Calculated properties

BeHg3Zn2Te6 (Cm) | GGA-PBEsol (remark: doubtful: the gap is so narrow that the bands may be inverted) | electron effective mass 0.03 m0
rhombohedral AlGaO$_3$ (R3c, no. 161), under biaxial strain of +1.6% in the (0001) plane | GLLB-SC | electron effective mass 0.36 m0